First-principles data

## Ag2 Ba2 O1 S3 (space group Fmmm, orthorhombic)
r²SCAN results
ρ: 5.192 g/cm3
average nearest-neighbor distance: 2.541 Å
lattice constant a: 8.326 Å
lattice parameter b: 9.499 Å
c: 9.746 Å
mean interatomic distance between oxygen and its 2 nearest neighbouring atoms: 2.189 Å

## KRb3Sr4Bi4 (space group I4mm), +3.6% biaxial strain in the (001) plane
r²SCAN results
remark: without LO-TO splitting
maximum zone-center phonon frequency (no LO-TO splitting): 139 cm^-1

## MnTe (space group F-43m)
TM results
magnetic moment: 2.5 μB per atom

## Mg1 Pd2 Ti1 (space group Fm-3m, cubic), lattice fixed to that of MgHfPd2
r²SCAN results
remark: without LO-TO splitting
maximum zone-center phonon frequency (no LO-TO splitting): 254 cm^-1

## Al4 As1 Ga1 Sb4 (space group R3m, rhombohedral), -1.5% (0001) biaxial strain
r²SCAN results
lowest zone-centre optic mode frequency (negative when imaginary): 39.02 cm^-1

## Fe2 Ga1 Zr1 (space group Fm-3m, cubic), lattice fixed to that of TiFe2Ga
MS2 results
magnetic moment: 0.2 μB per atom

## Mo3 N5 Ta2 (space group P-6m2, hexagonal)
HSE06 results
mean atomic volume: 10 Å³ per atom

## As1 Be1 K1 (space group P-6m2, hexagonal)
vdW-DF2 results
effective mass of electrons: 0.24 m_e